Calculated properties

formula, system, functional, remark, "Al 2p3/2 BE (vs. E_vac of the adsorbate-free surface, one-point calibration to experiment) [eV]"
clean α-Al₂O₃(0001) surface, "surface Al atom (bonded to 3 O, and to N of the adsorbate; 0.4 Å above the adsorbate-free surface's top heavy atom; one of 2 alike) beside the adsorbed product of the step Hf(NEtMe)4 → Hf(NEtMe)3* + NEtMe*, adsorption density 0.73 nm⁻²", PBEsol ΔSCF on r²SCAN+rVV10 geometries, "its lab check passed, but had no case like this; its calibration, in a metal, may not carry over; the product may have lower forms", 78.01